DFT results

Task: estimate the transition-state theory on ωB97M(2)//PBE0-D3(BJ) result for the gas-phase reaction Rh(hfac)(CO)2 + H2 → RhH(CO)2 + Hhfac (hfac: hexafluoroacetylacetonato) (remark: not checked against measurements; the saddle lies below the separated products; oxidative addition wasn't searched).
Answer: log10 of the rate per molecule in s⁻¹ under 100 Pa of the co-reactant (200 °C) -7.9, log10 of the rate per molecule in s⁻¹ under 100 Pa of the co-reactant (300 °C) -5.6 and log10 of the rate per molecule in s⁻¹ under 100 Pa of the co-reactant (400 °C) -4.1